Simulation summary

1. Ga$_{2}$Ti$_{4}$CN (#164): PBEsol shear modulus (Hill average) 116.1 GPa, Young's modulus (Hill average) 280.0 GPa, elastic constant C11 309.7 GPa, elastic constant C12 68.39 GPa, elastic constant C13 96.11 GPa, elastic constant C33 285.4 GPa
2. cadmium aluminum oxide (#111): PBEsol shear modulus (Hill average) 37.31 GPa, Young's modulus (Hill average) 100.4 GPa, elastic constant C11 134.7 GPa, elastic constant C12 109.4 GPa, elastic constant C13 79.47 GPa
3. Ga$_{2}$SrGe$_{2}$ (#164): PET-OMat-S (machine-learned potential) (remark: doubtful: the cell is unstable against strain in DFT) shear modulus (Hill average) 19.94 GPa, Young's modulus (Hill average) 51.88 GPa, elastic constant C11 76.63 GPa, elastic constant C12 23.71 GPa, elastic constant C13 29.82 GPa, elastic constant C33 70.78 GPa
4. SnCuLa (#216): PET-OMAD-S (machine-learned potential) shear modulus (Hill average) 24.19 GPa, Young's modulus (Hill average) 65.20 GPa, elastic constant C11 135.9 GPa, elastic constant C12 39.06 GPa, elastic constant C44 14.59 GPa, Poisson's ratio (Hill average) 0.348
5. Sn$_{5}$Al$_{6}$ (#167): PBEsol shear modulus (Hill average) 30.58 GPa, Young's modulus (Hill average) 77.36 GPa, elastic constant C11 92.29 GPa, elastic constant C12 31.17 GPa, elastic constant C13 32.51 GPa, elastic constant C33 119.9 GPa
6. V$_{4}$C$_{2}$PS (#187): SevenNet-l3i5 (machine-learned potential) shear modulus (Hill average) 71.05 GPa, Young's modulus (Hill average) 187.5 GPa, elastic constant C11 229.0 GPa, elastic constant C12 109.2 GPa, elastic constant C13 160.3 GPa, elastic constant C33 276.4 GPa
7. Ba$_{4}$SbTe$_{2}$Cl (#139): PET-MAD-S 1.6 (machine-learned potential) shear modulus (Hill average) 17.57 GPa, Young's modulus (Hill average) 43.48 GPa, elastic constant C11 73.02 GPa, elastic constant C12 8.67 GPa, elastic constant C13 8.43 GPa, elastic constant C33 53.73 GPa
8. SnInPdBa (#160): PET-OMat-S (machine-learned potential) shear modulus (Hill average) 17.92 GPa, Young's modulus (Hill average) 47.23 GPa, elastic constant C11 75.65 GPa, elastic constant C12 40.48 GPa, elastic constant C13 29.87 GPa, elastic constant C33 50.32 GPa